Relaxed structures from a DFT study of these cases:
- N on O's site with added H near the interface of amorphous Al2O3 on ZnO(11-20)
- N on O's site near the interface of amorphous Al2O3 on ZnO(11-20)

They can include metastable forms and reference structures, such as a clean host or a free molecule. Learned potentials proposed many of the starting structures, and made any amorphous part.

A periodic cell (Al50HNO138Zn64, charge +4), relaxed in r2SCAN:
254
Lattice="11.2082 0 0 0 10.4233 0 0 0 24.4161" pbc="T T T"
Zn 7.524 2.629 0.291
O 3.928 7.161 0.527
O 9.613 1.754 0.584
Zn 3.817 5.158 0.619
O 7.548 10.045 0.622
Zn 9.538 10.209 0.585
Zn 1.86 2.619 0.808
O 7.582 4.516 0.825
O 1.863 4.617 0.772
O 9.455 7.263 0.846
Zn 1.975 7.89 0.751
Zn 7.628 7.92 0.819
Zn 3.746 0.077 0.935
O 3.774 2.076 0.866
Zn 9.318 5.239 0.922
O 2.012 9.775 0.899
O 6.687 2.059 2.23
Zn 4.802 7.8 2.248
Zn 6.699 0.11 2.319
Zn 10.315 2.52 2.254
O 4.715 4.645 2.306
Zn 6.607 5.202 2.291
O 1.003 1.956 2.391
Zn 4.85 2.676 2.421
O 10.391 4.515 2.381
O 1.103 7.181 2.429
O 6.661 7.188 2.357
Zn 10.459 7.814 2.425
O 4.85 9.79 2.368
O 10.357 9.775 2.352
Zn 1.006 10.397 2.39
Zn 1.018 5.228 2.462
O 9.436 1.958 3.925
Zn 7.577 2.613 3.875
O 7.557 4.59 3.937
O 3.884 7.201 3.902
O 7.579 9.78 3.928
O 3.868 1.96 3.972
Zn 1.993 2.571 3.974
O 1.996 4.551 4.007
Zn 3.843 5.224 3.963
Zn 9.436 5.165 3.989
O 9.458 7.147 3.989
Zn 2.023 7.832 4.016
Zn 7.595 7.796 3.968
O 2.004 9.8 4.016
Zn 3.88 10.401 3.979
Zn 9.444 10.407 3.962
O 6.663 1.943 5.515
Zn 10.389 2.566 5.534
Zn 4.801 7.79 5.542
O 1.049 1.944 5.586
Zn 4.799 2.57 5.593
O 10.396 4.544 5.584
O 4.783 4.55 5.564
Zn 1.05 5.179 5.613
Zn 6.645 5.188 5.558
O 1.068 7.158 5.605
O 6.663 7.165 5.591
Zn 10.405 7.774 5.588
O 4.792 9.768 5.607
O 10.399 9.756 5.577
Zn 1.053 10.395 5.616
Zn 6.662 10.391 5.556
Zn 7.604 2.542 7.132
O 7.606 4.516 7.134
O 3.857 7.112 7.14
O 7.637 9.733 7.148
O 3.862 1.927 7.212
O 9.47 1.911 7.159
Zn 1.994 2.569 7.182
O 1.983 4.542 7.221
Zn 3.856 5.127 7.2
Zn 9.469 5.153 7.213
O 9.48 7.135 7.201
Zn 7.611 7.744 7.211
Zn 2.004 7.765 7.222
O 1.968 9.747 7.248
Zn 3.82 10.389 7.2
Zn 9.505 10.362 7.209
Zn 4.845 7.588 8.747
O 4.946 9.62 8.666
O 1.075 1.923 8.802
O 6.674 1.883 8.752
Zn 4.812 2.496 8.841
Zn 10.409 2.534 8.761
O 4.791 4.488 8.819
O 10.412 4.507 8.814
Zn 6.672 5.082 8.762
Zn 1.055 5.174 8.842
O 6.72 7.055 8.836
Zn 10.409 7.745 8.815
Zn 6.846 10.34 8.814
O 1.073 7.155 8.852
O 10.364 9.73 8.887
Zn 1.047 10.376 8.872
H 4.836 9.697 9.648
Zn 2.036 2.636 10.333
O 7.627 4.443 10.324
O 9.516 1.839 10.379
Zn 7.64 2.472 10.358
O 9.509 7.046 10.403
O 3.891 7.066 10.364
Zn 2.07 7.774 10.42
N 7.655 9.641 10.404
O 3.901 1.983 10.511
O 1.977 4.587 10.464
Zn 3.88 5.094 10.47
Zn 9.491 5.059 10.475
Zn 7.634 7.698 10.479
O 1.924 9.739 10.49
Zn 9.476 10.286 10.579
Zn 3.509 0.192 11.185
O 5.078 9.546 11.347
Zn 10.515 2.426 11.924
O 1.187 1.807 11.966
Zn 6.793 5.068 12.015
Zn 4.872 7.706 11.975
O 6.763 1.8 12.052
O 10.517 4.379 12.057
O 4.89 4.555 12.119
Zn 10.43 7.6 12.051
Zn 4.911 2.564 12.168
Zn 1.119 5.199 12.214
O 6.728 7.044 12.234
O 1.208 7.243 12.211
O 10.404 9.582 12.215
Zn 1.008 10.244 12.234
Zn 6.647 10.183 12.181
O 8.03 4.118 13.108
O 2.748 9.509 13.131
O 9.216 6.525 13.2
O 3.585 1.638 13.333
O 2.477 4.228 13.279
O 7.969 9.309 13.271
O 9.34 1.533 13.396
Al 7.782 2.436 13.409
Al 2.056 2.521 13.376
O 3.774 6.843 13.363
Al 2.328 7.829 13.513
Al 9.668 4.842 13.639
Al 7.837 7.559 13.576
Al 3.981 5.087 13.664
Al 9.578 9.963 13.918
Al 3.758 0.111 14.216
O 0.247 5.553 14.322
O 5.456 10.132 14.287
O 0.66 2.874 14.355
O 11.192 0.281 14.543
O 6.824 1.992 14.798
Al 10.444 1.976 14.817
O 4.914 4.159 14.835
O 9.974 8.37 14.805
O 9.559 3.699 15.046
O 1.414 8.172 15.036
Al 11.188 7.091 15.119
Al 6.798 0.249 15.315
Al 1.308 4.33 15.345
O 7.541 7.37 15.33
O 8.585 10.408 15.508
O 2.636 0.296 15.642
O 2.817 5.545 15.596
Al 1.028 9.868 15.7
Al 6.194 3.225 15.92
O 2.457 3.032 16.062
O 6.864 4.882 16.236
Al 3.814 4.132 16.281
O 4.983 7.727 16.3
Al 9.012 7.839 16.261
Al 6.341 6.566 16.415
O 10.185 1.828 16.576
O 10.339 6.702 16.611
Al 9.954 3.58 16.778
O 0.317 4.419 16.848
O 4.719 2.637 16.895
O 6.324 0.051 16.996
Al 3.198 1.567 16.957
Al 3.468 6.742 16.95
Al 9.478 0.217 17.088
O 11.16 9.777 17.183
O 7.301 2.76 17.33
O 4.528 5.357 17.475
Al 5.041 9.122 17.644
O 1.764 6.796 17.688
O 8.771 8.827 17.684
O 3.939 0.067 17.869
Al 7.424 4.602 17.906
Al 0.19 5.927 17.964
O 7.22 6.62 17.99
O 9.186 4.446 18.142
Al 7.005 1.258 18.185
O 3.901 7.882 18.404
O 2.145 1.575 18.477
O 8.67 0.769 18.601
Al 11.125 9.053 18.848
O 2.8 4.135 18.93
Al 7.626 8.118 18.871
Al 1.326 3.047 19.134
Al 4.514 4.532 19.072
O 10.721 7.324 19.105
Al 2.374 7.632 19.135
O 6.177 9.136 19.131
Al 2.843 0.121 19.231
O 6.268 4.191 19.223
O 1.65 9.227 19.305
O 10.861 2.392 19.357
O 0.393 4.754 19.376
Al 9.976 3.961 19.728
O 6.287 1.486 19.89
Al 9.681 1.271 20.084
O 10.396 9.963 20.184
O 8.652 2.795 20.336
Al 5.743 10.271 20.448
Al 6.966 3.136 20.496
O 2.181 6.634 20.491
O 8.18 7.743 20.501
Al 9.831 6.976 20.614
Al 2.347 4.803 20.704
O 3.937 10.298 20.676
O 4.208 4.747 20.818
O 1.743 3.053 20.909
O 9.497 5.251 20.892
O 6.888 4.387 21.798
O 11.033 7.64 21.777
O 6.646 9.655 21.846
O 10.128 1.177 21.983
Al 10.875 9.928 21.958
O 1.38 0.163 22.054
Al 5.301 5.087 22.133
Al 1.604 7.091 22.145
Al 7.112 7.793 22.108
Al 1.645 1.968 22.231
O 5.465 6.851 22.162
Al 3.142 10.113 22.341
Al 8.637 4.955 22.449
O 1.85 5.278 22.392
O 2.921 8.272 22.561
O 3.301 1.579 22.744
O 8.461 6.776 22.807
O 8.765 3.326 23.122
Al 10.111 2.274 23.368
Al 4.57 7.92 23.413
O 0.662 2.779 23.525
O 4.657 4.172 23.537
Al 10.212 7.363 23.548
O 10.158 9.223 23.454
O 10.295 5.29 23.604
O 4.51 9.808 23.596
Al 6.355 10.157 23.61
O 6.131 1.565 23.664
Al 4.558 2.396 23.689
Al 0.842 5.043 23.774
O 6.392 8.25 23.824
O 0.849 6.967 23.932

A periodic cell (Al50HNO138Zn64, charge +4), relaxed in r2SCAN:
254
Lattice="11.2082 0 0 0 10.4233 0 0 0 24.4161" pbc="T T T"
Zn 7.515 2.651 0.284
O 3.922 7.179 0.529
O 9.631 1.773 0.587
Zn 3.814 5.177 0.603
O 7.548 10.061 0.618
Zn 9.537 10.227 0.582
Zn 1.968 7.904 0.741
Zn 1.865 2.637 0.805
O 7.579 4.538 0.818
O 1.863 4.628 0.763
O 9.453 7.276 0.85
Zn 7.626 7.937 0.815
Zn 3.742 0.095 0.917
O 3.776 2.094 0.859
Zn 9.318 5.252 0.925
O 2.007 9.791 0.893
O 6.695 2.082 2.229
Zn 4.804 7.825 2.243
Zn 6.704 0.13 2.315
Zn 10.324 2.545 2.256
O 4.721 4.673 2.291
Zn 6.612 5.234 2.284
O 4.853 9.816 2.349
O 1.012 1.977 2.393
Zn 4.859 2.705 2.401
O 10.399 4.538 2.382
O 1.106 7.207 2.432
O 6.666 7.218 2.368
Zn 10.46 7.833 2.424
O 10.357 9.796 2.355
Zn 1.003 10.419 2.378
Zn 1.027 5.253 2.45
Zn 3.878 0.013 3.948
O 9.452 1.987 3.935
Zn 7.595 2.645 3.866
O 7.572 4.621 3.925
Zn 3.851 5.257 3.946
O 3.892 7.234 3.907
O 7.589 9.813 3.931
Zn 9.454 0.012 3.965
O 3.878 1.995 3.954
Zn 2.002 2.6 3.979
O 2.007 4.58 3.998
Zn 9.452 5.194 3.991
O 9.47 7.176 4
Zn 7.608 7.828 3.974
Zn 2.029 7.86 4.019
O 2.002 9.831 4.004
O 6.689 1.98 5.515
Zn 10.411 2.593 5.544
O 4.81 4.603 5.546
Zn 6.673 5.24 5.542
Zn 4.822 7.825 5.542
O 4.817 9.801 5.548
Zn 1.045 0.002 5.603
Zn 6.682 0.002 5.562
O 1.069 1.975 5.6
Zn 4.826 2.622 5.559
O 10.416 4.572 5.583
Zn 1.07 5.204 5.611
O 1.084 7.186 5.614
O 6.691 7.215 5.613
Zn 10.419 7.802 5.6
O 10.389 9.785 5.59
Zn 7.661 2.581 7.114
O 7.648 4.559 7.109
Zn 3.854 10.41 7.141
O 9.511 1.928 7.175
O 3.891 1.962 7.156
Zn 2.023 2.588 7.212
O 2.022 4.564 7.203
Zn 3.872 5.214 7.168
Zn 9.512 5.188 7.223
O 3.905 7.188 7.17
O 9.492 7.17 7.219
Zn 2.03 7.792 7.235
Zn 7.629 7.804 7.244
O 1.993 9.772 7.196
O 7.602 9.793 7.203
Zn 9.489 10.375 7.241
Zn 6.661 5.087 8.69
O 4.838 9.775 8.709
Zn 6.668 0.051 8.808
O 6.732 2.036 8.765
Zn 10.478 2.51 8.783
Zn 4.837 2.579 8.761
O 10.469 4.488 8.787
O 4.8 4.553 8.776
Zn 4.863 7.796 8.789
Zn 10.46 7.764 8.824
Zn 1.081 10.379 8.835
O 1.147 1.93 8.852
Zn 1.117 5.151 8.853
O 1.119 7.134 8.854
O 6.721 7.107 8.865
O 10.418 9.744 8.87
O 7.666 4.625 10.338
H 7.606 8.922 10.268
Zn 3.881 10.379 10.32
O 3.978 1.931 10.38
O 9.593 1.899 10.433
Zn 7.723 2.547 10.385
Zn 3.898 5.143 10.422
O 9.613 6.989 10.403
O 3.953 7.118 10.389
O 2.045 9.707 10.382
N 7.648 9.935 10.403
Zn 2.106 2.547 10.479
O 2.034 4.533 10.467
Zn 9.655 4.958 10.499
Zn 7.701 6.919 10.527
Zn 2.081 7.74 10.46
Zn 9.563 10.307 10.596
O 4.905 9.699 11.844
O 6.801 1.848 12.037
Zn 10.667 2.338 12.026
Zn 4.876 7.705 12.028
O 1.338 1.775 12.137
Zn 4.889 2.476 12.052
O 10.578 4.309 12.089
O 4.865 4.493 12.064
Zn 6.74 4.956 12.125
Zn 10.478 7.606 12.07
Zn 1.224 10.229 12.148
Zn 1.184 5.099 12.22
O 1.235 7.151 12.22
O 10.562 9.592 12.18
Zn 6.769 10.198 12.206
O 6.714 6.983 12.262
O 8.069 4.091 13.112
O 9.234 6.474 13.146
O 8.135 9.204 13.127
O 2.698 9.396 13.192
O 9.342 1.496 13.403
O 3.759 1.589 13.37
Al 7.803 2.417 13.425
O 2.475 4.162 13.376
O 3.771 6.775 13.385
Al 4.176 10.312 13.457
Al 9.707 4.81 13.648
Al 4.001 5.022 13.598
Al 7.881 7.517 13.574
Al 2.304 7.744 13.575
Al 2.209 2.394 13.742
Al 9.634 9.917 13.894
O 5.719 10.022 14.217
O 0.218 5.535 14.341
O 0.6 2.852 14.375
O 11.145 0.239 14.604
O 6.83 2.005 14.817
O 4.936 4.215 14.837
O 9.939 8.303 14.809
Al 10.417 1.917 14.854
O 9.544 3.685 15.072
O 1.382 8.107 15.082
Al 11.165 7.058 15.16
Al 1.291 4.343 15.298
O 7.52 7.316 15.313
Al 6.842 0.277 15.36
O 8.59 10.375 15.485
O 2.494 0.313 15.729
O 2.748 5.534 15.683
Al 1.02 9.836 15.727
O 2.542 2.953 15.755
Al 6.177 3.23 15.926
O 6.89 4.857 16.243
Al 3.797 4.153 16.252
O 4.97 7.731 16.299
Al 8.971 7.78 16.274
Al 6.297 6.526 16.414
O 10.142 1.806 16.611
O 10.307 6.644 16.64
Al 9.986 3.565 16.79
Al 3.185 1.493 16.869
O 4.667 2.671 16.897
O 0.377 4.364 16.872
O 6.316 0.058 17.009
Al 3.444 6.751 16.965
Al 9.46 0.167 17.089
O 11.111 9.728 17.207
O 7.241 2.737 17.366
O 4.565 5.38 17.444
Al 5.03 9.117 17.629
O 1.744 6.829 17.72
O 8.71 8.808 17.663
O 3.955 0.073 17.873
Al 7.429 4.6 17.915
Al 0.2 5.921 17.985
O 7.211 6.599 17.984
O 9.19 4.415 18.146
Al 6.993 1.23 18.219
O 2.155 1.611 18.422
O 3.901 7.881 18.411
O 8.661 0.746 18.612
O 2.787 4.169 18.86
Al 7.597 8.101 18.871
Al 11.128 9.05 18.87
Al 4.507 4.535 19.039
Al 1.327 3.056 19.101
O 10.702 7.326 19.118
O 6.161 9.135 19.132
Al 2.835 0.163 19.21
O 6.262 4.194 19.226
Al 2.377 7.666 19.15
O 1.651 9.26 19.317
O 10.864 2.393 19.368
O 0.394 4.761 19.403
Al 9.973 3.956 19.742
O 6.275 1.482 19.909
Al 9.678 1.269 20.084
O 10.388 9.963 20.202
O 8.642 2.788 20.337
Al 6.955 3.135 20.498
O 2.174 6.659 20.494
O 8.156 7.736 20.502
Al 5.722 10.266 20.451
Al 9.812 6.976 20.621
Al 2.32 4.822 20.667
O 3.917 10.315 20.671
O 4.186 4.757 20.784
O 1.772 3.052 20.872
O 9.477 5.248 20.895
O 6.869 4.391 21.795
O 11.016 7.63 21.786
O 6.634 9.657 21.846
O 10.12 1.191 21.99
Al 10.869 9.948 21.97
O 1.369 0.186 22.061
Al 5.275 5.098 22.104
Al 1.591 7.092 22.148
Al 7.097 7.796 22.11
Al 1.646 1.994 22.212
O 5.448 6.861 22.158
Al 3.127 10.125 22.335
O 1.829 5.276 22.37
Al 8.614 4.962 22.454
O 2.904 8.284 22.567
O 3.293 1.593 22.744
O 8.448 6.783 22.813
O 8.748 3.331 23.123
Al 10.107 2.294 23.366
Al 4.56 7.932 23.41
O 0.659 2.82 23.505
O 4.639 4.187 23.518
Al 10.209 7.366 23.549
O 10.162 9.23 23.462
O 10.284 5.293 23.605
O 4.502 9.821 23.586
Al 6.348 10.167 23.607
O 6.124 1.577 23.663
Al 4.553 2.412 23.677
Al 0.833 5.024 23.758
O 6.38 8.26 23.827
O 0.845 6.962 23.934

A periodic cell (Al50HNO138Zn64), relaxed in r2SCAN:
254
Lattice="11.2082 0 0 0 10.4233 0 0 0 24.4161" pbc="T T T"
Zn 7.528 2.72 0.252
O 3.933 7.18 0.511
O 9.658 1.754 0.587
Zn 3.816 5.182 0.627
O 7.562 10.079 0.58
Zn 9.55 10.221 0.595
O 7.541 4.641 0.671
O 3.774 2.1 0.843
Zn 1.857 2.639 0.79
O 1.858 4.641 0.761
O 9.463 7.305 0.847
Zn 1.988 7.936 0.782
Zn 7.628 7.963 0.827
O 1.985 9.838 0.776
Zn 3.729 0.096 0.932
Zn 9.293 5.277 0.953
O 6.715 2.105 2.161
Zn 6.629 5.218 2.237
Zn 6.719 0.151 2.285
Zn 10.334 2.534 2.254
O 4.722 4.663 2.283
O 6.671 7.212 2.343
Zn 4.819 7.819 2.258
O 4.871 9.808 2.313
O 10.378 9.784 2.336
Zn 1.023 10.414 2.334
O 1.024 1.977 2.374
Zn 4.876 2.7 2.393
O 10.398 4.531 2.365
O 1.117 7.193 2.425
Zn 10.473 7.831 2.443
Zn 1.022 5.243 2.477
Zn 7.602 2.627 3.837
O 7.607 9.784 3.848
O 3.892 1.968 3.924
O 9.456 1.961 3.91
O 7.573 4.597 3.894
O 3.897 7.207 3.892
Zn 3.888 10.408 3.932
Zn 2.018 2.574 3.964
O 2.016 4.552 3.995
Zn 3.863 5.233 3.956
Zn 9.444 5.168 3.996
O 9.476 7.147 3.991
Zn 2.037 7.84 4.026
Zn 7.611 7.803 3.962
O 2.017 9.807 3.954
Zn 9.466 10.407 3.959
O 6.692 1.942 5.469
Zn 10.406 2.549 5.531
Zn 4.832 2.575 5.549
O 4.806 4.552 5.543
Zn 6.678 5.171 5.536
Zn 4.829 7.779 5.546
O 4.83 9.752 5.51
Zn 6.693 10.385 5.487
O 1.069 1.936 5.559
O 10.418 4.527 5.575
Zn 1.069 5.168 5.612
O 1.085 7.143 5.604
O 6.687 7.144 5.567
Zn 10.42 7.768 5.603
O 10.416 9.744 5.554
Zn 1.063 10.384 5.571
O 7.649 9.695 7.041
O 3.884 1.914 7.138
O 9.5 1.875 7.148
Zn 7.636 2.506 7.106
O 7.635 4.482 7.112
Zn 3.877 10.357 7.118
Zn 2.025 2.549 7.158
O 2.022 4.522 7.205
Zn 3.891 5.149 7.185
Zn 9.492 5.124 7.214
O 3.902 7.121 7.158
O 9.498 7.101 7.209
Zn 2.038 7.748 7.22
Zn 7.622 7.728 7.203
O 2.016 9.721 7.154
Zn 9.502 10.314 7.221
O 6.703 1.858 8.718
Zn 6.695 5.049 8.738
O 4.819 9.703 8.681
Zn 6.721 10.27 8.695
O 1.117 1.889 8.78
Zn 4.853 2.482 8.75
Zn 10.441 2.474 8.755
O 4.815 4.458 8.784
O 10.446 4.45 8.805
Zn 1.089 5.116 8.834
O 6.704 7.009 8.805
O 1.117 7.093 8.847
Zn 4.87 7.739 8.782
Zn 10.448 7.718 8.814
O 10.475 9.689 8.823
Zn 1.113 10.329 8.79
N 7.737 9.585 10.192
Zn 7.647 2.363 10.345
Zn 2.105 2.528 10.326
O 7.65 4.366 10.305
O 9.543 1.81 10.382
O 3.96 1.893 10.405
Zn 3.913 5.067 10.412
O 3.941 7.029 10.377
O 9.572 6.969 10.412
Zn 2.114 7.722 10.407
Zn 7.688 7.665 10.404
O 2.059 9.685 10.378
Zn 3.949 10.313 10.366
O 2.02 4.506 10.459
Zn 9.514 4.992 10.457
Zn 9.518 10.218 10.519
H 7.079 9.868 10.908
O 5.047 9.544 11.702
Zn 10.537 2.37 11.921
O 1.214 1.792 11.975
Zn 6.81 5.025 11.959
Zn 10.461 7.616 12.022
Zn 4.903 7.682 11.994
O 6.758 1.792 12.11
Zn 4.857 2.425 12.077
O 10.539 4.339 12.075
O 4.907 4.461 12.077
Zn 1.198 10.204 12.077
Zn 1.145 5.153 12.164
O 6.763 6.981 12.246
O 1.235 7.184 12.217
O 10.515 9.593 12.215
Zn 6.422 10.272 12.717
O 8.045 4.137 13.126
O 8.015 9.28 13.249
O 2.668 9.454 13.24
O 2.476 4.224 13.312
O 9.285 6.537 13.25
O 9.334 1.533 13.424
O 3.598 1.677 13.426
Al 2.055 2.509 13.39
Al 7.786 2.458 13.425
O 3.783 6.779 13.392
Al 2.327 7.767 13.547
Al 9.696 4.831 13.642
Al 4.033 5.02 13.577
Al 7.862 7.541 13.556
Al 9.6 9.963 13.888
Al 3.708 0.097 14.193
O 0.661 2.861 14.378
O 0.244 5.523 14.358
O 5.419 10.19 14.502
O 11.15 0.288 14.613
O 6.84 2.032 14.843
Al 10.44 1.973 14.842
O 9.985 8.397 14.844
O 4.905 4.202 14.867
O 9.56 3.699 15.069
Al 11.149 7.068 15.114
O 1.396 8.111 15.083
O 7.536 7.367 15.329
Al 1.299 4.326 15.374
Al 6.799 0.331 15.456
O 8.556 10.409 15.545
O 2.606 0.287 15.667
O 2.756 5.548 15.702
Al 1.013 9.832 15.69
Al 6.18 3.258 15.949
O 2.451 3.032 16.079
Al 3.791 4.153 16.299
O 6.87 4.898 16.259
O 4.977 7.746 16.335
Al 9 7.858 16.258
Al 6.33 6.577 16.422
O 10.167 1.839 16.609
O 10.307 6.693 16.622
Al 9.942 3.591 16.798
Al 3.182 1.57 16.946
O 4.711 2.662 16.921
O 0.314 4.404 16.895
Al 3.437 6.742 16.98
O 6.33 0.103 17.114
Al 9.48 0.219 17.1
O 11.15 9.768 17.206
O 7.31 2.789 17.358
O 4.541 5.378 17.494
O 1.73 6.824 17.735
O 8.747 8.824 17.694
Al 5.023 9.129 17.677
O 3.919 0.07 17.878
Al 7.42 4.624 17.934
Al 0.164 5.931 17.985
O 7.196 6.623 18.011
O 9.186 4.476 18.165
Al 7.038 1.313 18.252
O 3.881 7.889 18.426
O 2.139 1.594 18.484
O 8.685 0.767 18.625
O 2.788 4.165 18.92
Al 7.61 8.12 18.882
Al 11.11 9.045 18.862
Al 1.32 3.076 19.124
Al 4.505 4.538 19.08
O 10.684 7.324 19.128
Al 2.827 0.141 19.243
Al 2.358 7.652 19.162
O 6.15 9.116 19.166
O 6.263 4.2 19.25
O 1.636 9.244 19.326
O 10.861 2.414 19.367
O 0.388 4.777 19.418
Al 9.968 3.978 19.758
O 6.289 1.505 19.931
Al 9.689 1.286 20.099
O 10.392 9.969 20.187
O 8.642 2.802 20.314
Al 6.973 3.166 20.544
O 2.184 6.652 20.509
O 8.165 7.755 20.505
Al 5.738 10.282 20.464
Al 2.324 4.819 20.705
Al 9.804 6.979 20.656
O 3.932 10.315 20.676
O 4.193 4.757 20.822
O 1.749 3.061 20.9
O 9.475 5.253 20.925
O 6.88 4.412 21.825
O 11.039 7.666 21.771
O 6.661 9.675 21.842
O 1.385 0.173 22.022
O 10.141 1.185 21.971
Al 10.88 9.933 21.957
Al 5.29 5.108 22.137
O 5.46 6.868 22.145
Al 7.107 7.808 22.124
Al 1.64 1.977 22.222
Al 1.604 7.116 22.161
O 1.825 5.292 22.391
Al 3.139 10.128 22.356
Al 8.651 4.962 22.531
O 2.933 8.29 22.542
O 3.298 1.592 22.725
O 8.484 6.817 22.79
O 8.783 3.308 23.101
Al 10.114 2.274 23.375
Al 4.579 7.942 23.413
O 10.16 9.242 23.444
O 0.667 2.764 23.514
O 4.625 4.19 23.52
O 6.122 1.595 23.614
O 10.292 5.338 23.608
Al 10.217 7.387 23.566
O 4.52 9.828 23.575
Al 6.362 10.185 23.607
Al 4.552 2.413 23.675
Al 0.833 5.115 23.795
O 6.389 8.267 23.811
O 0.864 7.013 23.924
